Calculated properties

Within GGA-PBEsol, a (110) film of AlP (thickness ~10 Å, As replacing the outermost P atoms) is found to have a conduction band minimum below the vacuum level of 4.73 eV.
monoclinic In<sub>2</sub>Ga<sub>3</sub>As<sub>4</sub>Sb [Cm] was studied in PET-OMat-S (machine-learned potential), where its cell volume per atom equals 27.3 Å³ per atom.
Within PBE+D3(BJ), the neutral Hf vacancy (site 4 of 4) in trigonal Hf<sub>4</sub>S<sub>2</sub>Se<sub>3</sub>Te<sub>3</sub> [P3m1] (simulation box of 36 atoms) is found to have an average nearest-neighbor outward relaxation at the defect site of 0.069 Å and a maximum host-atom displacement Δr<sub>max</sub> of 0.858 Å.
Within GGA-PBE, Pd-site Au (4-fold site) in orthorhombic Pd<sub>2</sub>Si [Pnma] (1 out of 16) is found to have a density of states within about 0.4 eV of the Fermi energy of 0.183 states/eV per atom.
monoclinic Hf<sub>2</sub>VSe<sub>6</sub> [C2/m] was studied in PBE+D3(BJ), where its formation energy equals -1.07 eV per atom.
rhombohedral InAlO<sub>3</sub> [R32] was studied in GGA-PBEsol, where its calculated bandgap equals 2.47 eV.
Within GGA-PBE, trigonal SnGe<sub>9</sub>Si<sub>6</sub> [P3m1] is found to have a lattice constant a of 4.019 Å and a cell length c of 26.42 Å.
As substituting for S in 2H-TaS2 [P63/mmc] (1 in 16) was studied in PBE+D3(BJ), where its substitution energy E<sub>sub</sub> equals 2.34 eV.